W (-2.25% [111] uniaxial strain) was studied in EAM (force field), where its strain energy Es equals 15.22 meV atom⁻¹ and its uniaxial tensile stress (negative in compression) equals -19.80 GPa.
Within PET-OMat-S+D3(BJ) (machine-learned potential), La2Sn2O7 (space group Fd-3m) ([001], [110] shear strain component = +2.25%) is found to have a strain energy Es of 1.847 meV atom⁻¹ and a shear stress τ of 1.868 GPa.
Within PET-MAD-S 1.6+D3(BJ) (machine-learned potential), ZrSnPtS6 (space group P3m1) (+0.5% biaxial strain in the (0001) plane) is found to have a strain energy Es of 0.592 meV atom⁻¹ and a half-trace of the in-plane stress tensor (compression negative) of 0.890 GPa.
Ba3In2As2P2 (space group Cm) (+0.75% (001) biaxial strain) was studied in DFT-r2SCAN, where its strain energy Es equals 0.703 meV atom⁻¹ and its half-trace of the in-plane stress tensor (compression negative) equals 0.573 GPa.
Within MACE-MPA-0 (machine-learned potential), Zr2N2O (space group C2/m) (+3% biaxial strain in the (100) plane, other dimensions held) is found to have a strain energy Es of 31.69 meV atom⁻¹ and a half-trace of the in-plane stress tensor (compression negative) of 12.44 GPa.
Within PET-OMat-S (machine-learned potential), Ni5Sn (space group Cmmm) ((001) plane strained biaxially by +3%, remaining dimensions unchanged) is found to have a strain energy Es of 23.41 meV atom⁻¹ and a half-trace of the in-plane stress tensor (compression negative) of 9.533 GPa.
Within PET-OMat-S (machine-learned potential), Ni3Pt4Cu (space group P4/mmm) (+2% [001] uniaxial strain) is found to have a strain energy Es of 2.215 meV atom⁻¹ and a uniaxial tensile stress (negative in compression) of 2.644 GPa.
TiZr2S5Se (space group Cm) ((001) plane strained biaxially by -2.25%, remaining dimensions unchanged) was studied in PET-OMAD-S+D3(BJ) (machine-learned potential), where its strain energy Es equals 7.850 meV atom⁻¹ and its half-trace of the in-plane stress tensor (compression negative) equals -3.033 GPa.
Pt2NiSi3 (space group R3m) (-2% (11-20) biaxial strain) was studied in PET-MAD-S 1.6 (machine-learned potential), where its strain energy Es equals 5.962 meV atom⁻¹ and its half-trace of the in-plane stress tensor (compression negative) equals -2.882 GPa.
Within MACE-MPA-0 (machine-learned potential), Ta4Ga3Al (space group Pmm2) (+0.5% [001] uniaxial strain) is found to have a strain energy Es of 0.220 meV atom⁻¹ and a uniaxial tensile stress (negative in compression) of 0.859 GPa.
Ba3Be3As2PH3 (space group R3) (+0.8% (10-10) biaxial strain) was studied in DFT-PBEsol, where its strain energy Es equals 0.704 meV atom⁻¹ and its half-trace of the in-plane stress tensor (compression negative) equals 1.037 GPa.
tetragonal AgGaS2 (+3% [100] uniaxial strain) was studied in MACE-MPA-0+D3(BJ) (machine-learned potential), where its strain energy Es equals 1.659 meV atom⁻¹ and its uniaxial tensile stress (negative in compression) equals 0.881 GPa.
Within MACE-MPA-0 (machine-learned potential), HfZrCu2Ga2 (space group P-6m2) (+0.5% [0001] uniaxial strain) is found to have a strain energy Es of 0.126 meV atom⁻¹ and a uniaxial tensile stress (negative in compression) of 0.497 GPa.
Within PET-OMAD-S (machine-learned potential), Ti3Al7 (space group C2/m) (-2.4% (001) biaxial strain) is found to have a strain energy Es of 13.22 meV atom⁻¹ and a half-trace of the in-plane stress tensor (compression negative) of -5.973 GPa.
SiGe3 (space group P3m1) ((0001) plane strained biaxially by +3%, remaining dimensions unchanged) was studied in GFN1-xTB (tight binding), where its strain energy Es equals 21.00 meV atom⁻¹ and its half-trace of the in-plane stress tensor (compression negative) equals 4.307 GPa.
Within PET-OMat-S (machine-learned potential), Pd2Au8InSn (space group P-1) (-0.75% (001) biaxial strain) is found to have a strain energy Es of 0.533 meV atom⁻¹ and a half-trace of the in-plane stress tensor (compression negative) of -0.610 GPa.
Ti4AlN3 MAX phase (-1.2% (0001) biaxial strain) was studied in DFT-PBEsol, where its strain energy Es equals 4.542 meV atom⁻¹ and its half-trace of the in-plane stress tensor (compression negative) equals -5.802 GPa.
CaPd4O8 (space group R-3m) (-1.5% (0001) biaxial strain) was studied in DFT-PBEsol, where its strain energy Es equals 4.379 meV atom⁻¹ and its half-trace of the in-plane stress tensor (compression negative) equals -3.417 GPa.
Within PET-OMat-S (machine-learned potential), HgSb2SeSCl2 (space group Cm) (+1% (100) biaxial strain) (remark: doubtful: it relaxed to a cell whose proportions differ from the given one's by over 8%) is found to have a strain energy Es of 0.509 meV atom⁻¹ and a half-trace of the in-plane stress tensor (compression negative) of 0.241 GPa.
CdI2-type NiO2 ([11-20], [1-100] shear strain component = +2.25%) was studied in rev-vdW-DF2, where its strain energy Es equals 2.002 meV atom⁻¹ and its shear stress τ equals 2.897 GPa.
Within PET-OMat-S (machine-learned potential), SnSe (space group I4/m) (-0.8% (001) biaxial strain) is found to have a strain energy Es of 0.247 meV atom⁻¹ and a half-trace of the in-plane stress tensor (compression negative) of -0.143 GPa.
Cs4CdZnGe2 (space group C2/m) (-3% (001) biaxial strain) was studied in PET-OMAD-S (machine-learned potential), where its strain energy Es equals 6.037 meV atom⁻¹ and its half-trace of the in-plane stress tensor (compression negative) equals -0.833 GPa.
Within MS0, Tl2PdF3Br (space group Amm2) ([001], [100] shear strain component = +2.25%) is found to have a strain energy Es of 0.196 meV atom⁻¹ and a shear stress τ of 0.116 GPa.
corundum-type In2O3 (-1.5% [1-100] uniaxial strain) was studied in DFT-r2SCAN, where its strain energy Es equals 1.930 meV atom⁻¹ and its uniaxial tensile stress (negative in compression) equals -2.980 GPa.